Simulation summary

diffusion of the Al vacancy along the coincidence interface of NiAl(110) with bcc Ta(110) (matched at 2:3 surface cells, rotated by 0°, Ta strained by 0.1% and 0.1%) was studied in RPBE (remark: the same calculation in r2SCAN missed its lab check; an idealized interface), where its defect segregation energy, E$_{seg}$, from the NiAl bulk to the boundary (negative for attraction) equals -0.20 eV. Within PBEsol, diffusion of the Al self-interstitial along the coincidence interface of NiAl(110) with Si-terminated 3C-SiC(111) (matched at 10:14 surface cells, rotated by 10.9°, SiC strained by 1.4% and -0.6%) (remark: the same calculation in r2SCAN missed its lab check; an idealized interface; the defect's lowest form includes an antisite, and might come apart) is found to have a defect segregation energy, E$_{seg}$, from the NiAl bulk to the boundary (negative for attraction) of -3.74 eV. diffusion of the Ni self-interstitial along the metastable form of the coincidence interface of NiAl(110) with N-terminated wurtzite AlN(000-1) (matched at 8:11 surface cells, rotated by 12.4°, AlN strained by 3.7% and -2.7%) was studied in RPBE (remark: the same calculation in r2SCAN missed its lab check; an idealized interface; the defect's lowest form includes an antisite, and might come apart; the clean interface may be only metastable), where its defect segregation energy, E$_{seg}$, from the NiAl bulk to the boundary (negative for attraction) equals -3.29 eV. Within RPBE, diffusion of the Ni self-interstitial along the coincidence interface of NiAl(110) with Ru(0001) (matched at 8:15 surface cells, rotated by 30°, Ru strained by -0.2% and -2.2%) (remark: the same calculation in r2SCAN missed its lab check; an idealized interface) is found to have a defect segregation energy, E$_{seg}$, from the NiAl bulk to the boundary (negative for attraction) of -1.83 eV. diffusion of the Al vacancy along the coincidence interface of NiAl(110) with Ta-terminated WC-type TaN(0001) (matched at 13:20 surface cells, rotated by 16.1°, TaN strained by 1.5% and -0.6%) was studied in r2SCAN (remark: this method missed its lab check; an idealized interface; may depend on the cell's width), where its defect segregation energy, E$_{seg}$, from the NiAl bulk to the boundary (negative for attraction) equals -1.34 eV. Within PBEsol, diffusion of the interstitial H along the Σ9 (221)[1-10] symmetric tilt grain boundary in CsCl-type NiAl (remark: not checked against measurements) is found to have a defect segregation energy, E$_{seg}$, from the NiAl bulk to the boundary (negative for attraction) of -0.53 eV.